Calculated properties

formula, space group, theory, result
cubic LiLa3Se4 (lithium lanthanum selenide), Pm-3m, PBEsol, E_f -1.9 eV per atom
SrTa2N3, P63/mcm, r2SCAN, total magnetic moment per atom 0.0 μB per atom
TmGaO3, P63cm, HSE06, E_f -2.9 eV per atom
monoclinic SnCu2SeS2, Cc, HSE06, "theoretical smallest direct band-gap energy Eg,dir 0.74 eV; density ρ 5.03 g/cm^3; energy above the lowest-energy combination of other phases -6 meV/atom"
cubic Sc8As6Se, Fm-3m, r2SCAN, E_f -1.5 eV per atom
monoclinic intermetallic Sc4Ir2In5, P2/m, r2SCAN, E_f -0.7 eV per atom
orthorhombic TaNiB2 (tantalum nickel boride), Pnma, r2SCAN, theoretical bandgap energy 0.0 eV
cubic Cd4OSe3, P-43m, HSE06, E_f -0.7 eV per atom